Calculated properties

* amorphous In-Ga-Zn oxide (In:Ga:Zn = 5:1:6), Zn atom (bonded to 4 O; 2.91 Å from the defect) at interstitial H (charge -1; as H on metal; nearest metals In at 2.1 Å, In at 2.2 Å, In at 2.2 Å, In at 2.9 Å and Zn at 2.9 Å): DFT-r2SCAN (remark: not checked against measurements; a learned potential made the glass; usually not the lowest form at this charge; without the cell's charged background, about 0.2 eV higher per unit of positive charge; with the core hole its sign may differ) initial-state ΔBE(Zn 1s) vs. the Zn mean in the defect-free film 0.25 eV, initial-state contribution to the Zn 1s binding energy shift, referenced to the same atom with no defect present 0.09 eV
* bare Si(001)-2×1, band of the As-H stretch of AsH2 bonded to Si (the lower in wavenumber of 2 such; one mode per cell) at the reacting site after the step AsH3(g) → AsH2* + H* (at the two atoms of one dimer (bare Si and bare Ge)), 2.4 nm² cell: r²SCAN+rVV10 (remark: the product may have lower forms) wave number (harmonic) 2110 1/cm, Morse-corrected vibrational frequency 2025 1/cm, harmonic vibrational frequency upon H-to-D isotopic substitution 1502 1/cm
* gaseous AlCl2(NH3)⁻, in loosely held pieces, anion of: amminedichloroaluminium: ωB97M-V//ωB97X-D3(BJ) spin multiplicity of the ground state 1
* aminated monoclinic HfO2(001), with 3.8 bridging NH2 and 3.8 bridging OH per nm², etch step *Hf + *NH2 + HF(g) + NH3(g) → *Hf-F + NH3(g) + NH3(g) (HF turning NH2 into NH3, with NH3 as the proton's relay), 1.06 nm² cell: HSE06-D3(BJ)//r²SCAN+rVV10 (remark: not checked against measurements; a better way to the gas may need less; a lower path may exist; the surface is metastable, as it has a lower form) largest cumulative energy rise from any state to a later one on the reaction and desorption pathway 1.63 eV
* N on O's site in amorphous In-Ga-Zn oxide (In:Ga:Zn = 1:2:1), charge -1, as a nitride ion, with N bonded to Ga at 1.89 Å, In at 2.04 Å, In at 2.14 Å: DFT-r2SCAN (remark: a learned potential made the glass) highest local vibrational mode frequency of the defect (harmonic, frozen host) 755 1/cm, AIM charge q(N) of that atom -1.59 e
* vacuum-separated Hf0.5Zr0.5O2 (011) slab containing 8 cation planes and constructed from the non-centrosymmetric orthorhombic structure (space group Pca2_1), polar axis c, Hf and Zr in alternate planes, with 1 × (F⁻ added on the positive face and O replaced by F on the negative face) per 37 Å² cell: r²SCAN+rVV10 (remark: not checked against measurements) mean bond length of F bound to 1 cation (at the polarization's positive face) 1.91 Å, mean Bader charge of F bound to 1 cation (at the polarization's positive face) -0.69 e, ⟨dM–O⟩ for μ_2-O at the positive polar surface 1.98 Å, average net atomic charge (Bader) of oxygen with 2 cation neighbors at the polarization's positive face -1.25 e, ⟨dM–O⟩ for μ_3-O at the positive polar surface 2.10 Å, average net atomic charge (Bader) of oxygen with 3 cation neighbors at the polarization's positive face -1.29 e
* zinc-blende aluminum arsenide (F-43m), point defect Mg_Al, charge -1, no free-carrier scattering, 1e20 defects/cm³: r²SCAN + T-matrix and Boltzmann transport (remark: this method missed its lab check on dopants that give free carriers; the defect's scattering is probably a little low) phonon heat conductivity at a temperature of 200 K 79.1 W m⁻¹ K⁻¹, phonon heat conductivity at a temperature of 400 K 42.6 W m⁻¹ K⁻¹, phonon heat conductivity at a temperature of 600 K 29.1 W m⁻¹ K⁻¹
* alpha-quartz SiO2 (P3221), vacancy of Si next to interstitial H, charge -3, atom: O with 1 Si at 1.54 Å, 1.7 Å from the defect: HSE06 ΔSCF on r²SCAN geometries (remark: such values missed their lab check; an unsure alignment) O 1s core-level shift relative to the perfect crystal -5.94 eV
* tetragonal (P42/nmc) Hf0.5Zr0.5O2 with Gd on 12.5% of the cation sites and compensating vacancies on 3.12% of the O sites, clamped to the polar phase's (001) plane at +2% biaxial strain, in its own lowest orientation, one quasi-random Hf14Zr14Gd4O62 cell: DFT-PBEsol (remark: not checked against measurements; the tetragonal cell is distorted, and is tetragonal only on average) smallest of the three pseudocubic lattice parameters 5.053 Å, intermediate pseudocubic lattice parameter 5.182 Å, long-axis lattice parameter of the pseudocubic cell 5.362 Å
* 3-layer MoSe2 slab with the stacking sequence AbA BcB CbC, sites lettered from the bottom, anions in capitals: r²SCAN+rVV10 (remark: not checked against measurements) vacuum-aligned VBM at Γ (upper-side vacuum) -5.291 eV, contribution of layer 1 from the bottom to the valence band maximum 18 %, contribution of layer 2 from the bottom to the valence band maximum 60 %, contribution of layer 3 from the bottom to the valence band maximum 22 %, conduction band minimum at 0.56 of the way along Γ–K relative to the top vacuum level -4.096 eV, layer-resolved CBM weight (layer 1, numbered bottom to top) 29 %
* freestanding (101)-oriented monoclinic ZrO2 (P21/c) thin film with a thickness of 12 cation layers, bare: one-shot HSE06 on r²SCAN+rVV10 orbitals and geometries (remark: not checked against measurements; the k-mesh can miss a band edge) mean ionization potential (IP) of the top and bottom surfaces 6.94 eV, Eea averaged over the two sides 1.50 eV, calculated E_gap (counting any surface states) 5.44 eV
* GaAs(110) (clean surface), surface Ga atom (bonded to 3 As, and to S of the adsorbate; 0.4 Å below the adsorbate-free surface's top heavy atom) beside intact adsorbed EtSH, coverage 0.74 per nm²: HSE06 ΔSCF on r²SCAN+rVV10 geometries (remark: its lab check passed, but had no case like this) gallium 2p3/2 core-electron binding energy shift (ΔCEBE) from the same level in the substrate 0.10 eV
* antipolar orthorhombic (Pbca) Hf0.5Zr0.5O2 with Ga on 6.25% of the cation sites and compensating vacancies on 1.56% of the O sites, clamped to the polar phase's (111) plane at 0% biaxial strain, in its own lowest orientation, one quasi-random Hf15Zr15Ga2O63 cell: DFT-PBEsol (remark: not checked against measurements) smallest of the three pseudocubic lattice parameters 4.995 Å, intermediate pseudocubic lattice parameter 5.062 Å, long-axis lattice parameter of the pseudocubic cell 5.218 Å
* PH3 adsorbate on the clean (0001) surface of titanium, coverage 0.84 per nm², reacted: split into P (on Ti) and 3 × H (on Ti), 3 P-H bonds opened: RPBE (remark: the slab's magnetism is unchecked) shortest bond from adsorbate P to surface Ti 2.39 Å
* bare Ru(0001) surface, reaction Hf(NMe2)4 → Hf(NMe2)3* + NMe2* (Hf(NMe2)4 = tetrakis(dimethylamido)hafnium) at a full inhibitor layer of hexamethyldisilazane (bound by SiMe3(NHSiMe3) → Si2C6H18N* + ½ H2; 1.9 per nm²), 1.57 nm² cell: r²SCAN+rVV10 (remark: not checked against measurements; the inhibitors move aside, over an unknown barrier) reaction energy to the adsorbed products, relative to the separated reactants 0.03 eV
* 4H-silicon carbide (P63mc), V_C-V_C pair, 4H polytype, charge +1, spin 1/2, on the hexagonal site of C and the quasi-cubic site of C, about Cs symmetry, nucleus: C with 4 Si at 1.88 to 1.89 Å, 4.69 Å from the atom with the most spin, mean of 2 alike: DFT-HSE06 smallest-magnitude principal value of the ¹³C hyperfine tensor 5.22 MHz, middle principal component of the carbon-13 HFC tensor (ordered by magnitude) 5.28 MHz, largest-magnitude principal value of the ¹³C hyperfine tensor 8.71 MHz, part of the ¹³C hyperfine constant a_iso due to core-electron spin polarization -1.10 MHz
* a-In–Ga–Zn–O with cation ratio In:Ga:Zn = 3:1:1, In atom (bonded to 5 O and 1 H; to 6 O without the defect; 1.93 Å from the defect) at an O vacancy holding two H (charge 0; as two H on metals; the missing O was bonded to 2 In and 2 Zn; nearest metals Zn at 1.9 Å, In at 2.2 Å, Zn at 2.5 Å, In at 2.5 Å and Zn at 3.0 Å): DFT-r2SCAN (remark: such values missed their lab check, which had only other elements; a learned potential made the glass) nuclear quadrupole interaction constant C_Q(¹¹⁵In) -136 MHz, quadrupolar asymmetry parameter ηQ 0.69
* gas-phase dissociative electron attachment e⁻ + SnMe3(SiMe3) → SnMe2(SiMe3) + CH3⁻: r²SCAN-D4//ωB97X-D3(BJ) (remark: not checked against measurements) thermodynamic energy threshold E_thr at 0 K 2.72 eV
* amorphous Al2O3 on amorphous In3GaZn2O8, Ga atom (bonded to 4 O at 1.81 to 1.94 Å; 6.4 Å into the amorphous In3GaZn2O8 from the interface) in a stack: PBEsol ΔSCF on HSE06 geometries (remark: atoms' shifts narrowly missed their lab check; one small model of the interface) core-level shift (CLS) of Ga 2p from its mean binding energy at interior sites of the amorphous In3GaZn2O8 0.13 eV, initial-state Ga 2p core-level shift with respect to the average line position inside the a-In3GaZn2O8 0.16 eV, ΔBE(Ga 2p) from final-state screening (vs. a-In3GaZn2O8 interior average) -0.03 eV
* non-crystalline InGaZnO4, Zn atom (neighbours O at 1.89, 1.93, 2.02 and 2.20 Å; H at 1.75 Å; nearest metal Ga at 2.96 Å; 1.75 Å from the defect) at interstitial H (charge 0; as H on metal; nearest metals Zn at 1.8 Å, Zn at 2.3 Å, In at 3.2 Å, Ga at 3.2 Å and In at 3.3 Å): HSE06 on r²SCAN geometries (remark: a learned potential made the glass; the structure isn't a minimum in HSE06; the isotropic part lacks core polarization; this form is never the stable one in HSE06) A_iso(⁶⁷Zn) -59.7 MHz, ⁶⁷Zn hyperfine principal value (smallest in magnitude) -35.7 MHz, principal value of A(⁶⁷Zn) with the second-largest magnitude -64.4 MHz, ⁶⁷Zn hyperfine coupling Azz (largest-magnitude principal value) -78.9 MHz
* third intermediate in the aqueous cleavage of the Ti-O bond of Ti(OH)3-OTi(OH)3 (a cluster model of TiO2) by HO2⁻ (keeping its O-O bond), 3 further explicit waters, etchant at 1 mol/L, a path on which the metal first binds the new group; at this point: with the bond whole and a new group other than water on the metal: ωB97M-V/SMD//B3LYP-D4 Wiberg bond index of the Ti–O bond to the leaving group 0.91, charge of the central Ti in Knizia's intrinsic atomic orbital scheme 1.46 e, IAO partial charge of the leaving oxygen atom -0.78 e
* electron-attachment-induced fragmentation of vapor-phase SF4Cl into SF4⁻ and neutral Cl: ωB97M-V//ωB97X-D3(BJ) (remark: not checked against measurements) thermodynamic energy threshold E_thr at 0 K -1.33 eV
* reaction Ni(CO)4(g) + SiH3CH3(g) → NiSi(s) + 4 CO(g) + H2(g) + CH4(g): ωB97M(2) with measured sublimation enthalpies and rev-vdW-DF2's formation energy of the solid (remark: the same calculation in ωB97M-V missed its lab check) change in enthalpy on reaction, ΔH, at 298 K 2.62 eV
* a-In–Ga–Zn–O with cation ratio In:Ga:Zn = 4:2:3, Zn atom (bonded to 5 O at 1.97 to 2.26 Å), defect-free, quenched sample 4: DFT-r2SCAN (remark: such values missed their lab check; a learned potential made the glass) ⁶⁷Zn C_Q 13.4 MHz, quadrupolar asymmetry parameter ηQ 0.89
* monoclinic P21/c ZrO2 co-doped with Sc (6.25%) and Mo (3.12%) on the cation sublattice, stress-free, one quasi-random Zr29Sc2MoO64 cell: DFT-HSE06 (remark: not checked against measurements) calculated E_gap (counting any defect levels) 3.31 eV
* TS2 for W–O bond cleavage in WO2(OH)-OWO2OH (WO3 cluster model) by aqueous HF2⁻, 3 further explicit waters, etchant at 1 mol/L, a path on which the metal first binds the new group; at this point: W-F forms and H transfer: ωB97M-V/SMD//B3LYP-D4 Wiberg bond index of the W–O bond to the leaving group 0.78, charge of the central W in Knizia's intrinsic atomic orbital scheme 2.14 e, IAO partial charge of the leaving oxygen atom -0.83 e
* amorphous Si3N4 with 4.3 NH2 and 4.3 NH per nm², (2,4-dimethylpentadienyl)(ethylcyclopentadienyl)ruthenium adsorbed on a full inhibitor layer of butanal (bound by butanal → C4H8O*; 0.9 per nm²), 1.16 nm² cell: transition-state theory on HSE06-D3(BJ)//r²SCAN+rVV10 (remark: not checked against measurements; crowded by its periodic images; one patch of a glass that a learned potential made; the slab has a lower form; with estimated vibrations) Arrhenius Ea for molecular desorption at 250 °C 1.05 eV, common logarithm of k_des in s⁻¹ for the molecularly adsorbed species leaving intact at 150 °C 6.3, common logarithm of k_des in s⁻¹ for the molecularly adsorbed species leaving intact at 250 °C 8.8, common logarithm of k_des in s⁻¹ for the molecularly adsorbed species leaving intact at 350 °C 10.4
* clean (100)-oriented TiN surface, reaction [C6H6N]* + MoCl5 → Cl* + [C6H6N]MoCl4 at a full inhibitor layer of aniline (bound by aniline → C6H6N* + ½ H2; 4.5 per nm²), 1.78 nm² cell: rev-vdW-DF2//r²SCAN+rVV10 (remark: not checked against measurements; other bonds change too; the top may be a constrained point on the way into the layer) energy of the transition state with respect to the separated reactants 1.07 eV
* gaseous MoMeCl3⁺, doublet, cation of: trichloro(methyl)molybdenum: ωB97X-D3(BJ) R_Mo–C 2.022 Å, shortest Mo–Cl bond length (central atom to ligand) 2.152 Å, maximum Mo–Cl distance (central atom to ligand) 2.163 Å, minimum C-Mo-Cl angle 103 deg, max. bond angle C-Mo-Cl 106 deg, smallest Cl–Mo–Cl valence angle 109 deg
* amorphous ternary oxide containing indium and gallium in a mole ratio of 3 to 1, In atom (bonded to 4 O; to 5 O without the defect; 2.23 Å from the defect) at an O vacancy (charge 0; the missing O was bonded to 2 In and 1 Ga; nearest metals Ga at 1.6 Å, In at 2.0 Å, In at 2.2 Å, Ga at 3.0 Å and In at 3.5 Å): HSE06 on r²SCAN geometries (remark: such values missed their lab check, which had only other elements; a learned potential made the glass) nuclear quadrupole interaction constant C_Q(¹¹⁵In) -231 MHz
* bare Co(0001), inhibitor layer of butylphosphonic acid (bound by BuPO3H2 → PC4H10O3* + ½ H2), 1.47 nm² cell: optB88-vdW//r²SCAN+rVV10 (remark: r2SCAN+rVV10 missed its lab check on layers' densities and losses) θ_sat, until sites run out or further molecules gain over 1.4 eV less than the first 5.4 molecules per nm²
* a-In–Ga–Zn–O with cation ratio In:Ga:Zn = 2:2:1, In atom (with a share of the trapped electrons; neighbours O at 2.14, 2.19, 2.25 and 2.64 Å; nearest metal Zn at 2.62 Å; 3.21 Å from the defect) at interstitial H (charge -1; as a hydroxyl; nearest metals In at 2.6 Å, In at 2.8 Å, In at 2.9 Å, Ga at 3.0 Å and In at 3.1 Å): LAK ΔSCF on r²SCAN geometries (remark: not checked against measurements; a learned potential made the glass; the structure isn't a minimum in HSE06; metals trap two of the electrons, and in HSE06 such forms are almost never as stable as charge +1; includes a lasting rearrangement of the glass; without the cell's charged background, about 0.2 eV higher per unit of positive charge) EB(In 3d) − ⟨EB(In 3d, defect-free film)⟩ -0.26 eV